We ran DFT-r2SCAN on a regular Si-Si bond near the interface of SiO2 on Si(001) under 1.5% biaxial compression (1.5 Å into Si from interface 1, site bonded to 1 O and 3 Si) (remark: one site in one model; shallow levels aren't counted; a lower state of another sort isn't counted) and found that its charge state of lowest formation energy over the whole Si band gap is 0.00 e.
When an O vacancy with added 2 F near the interface of HfO2 on Si(001) (0.3 Å into the amorphous HfO2 from interface 1, the upper (001) face of Si against HfO2) is calculated with DFT-r2SCAN (remark: one site in one model; shallow levels aren't counted), the charge state of lowest formation energy over the whole Si band gap is 0.00 e.
When an O vacancy near the interface of HfO2/SiO2 on the (110) surface of Si (1.6 Å into the amorphous SiO2 from interface 2, the first interface of SiO2 with HfO2, at a site bonded to 2 Si) is calculated with DFT-r2SCAN (remark: one site in one model; shallow levels aren't counted), the charge state of lowest formation energy over the whole Si band gap is 0.00 e.
When N≡Si3 in place of •Si≡Si3 near the (001) Si/Al2O3 interface (depth 0.9 Å in the Si, upper (001) face against Al2O3, interface 1) is calculated with TASK (remark: one site in one model; shallow levels aren't counted), the charge state of lowest formation energy over the whole Si band gap is 0.00 e.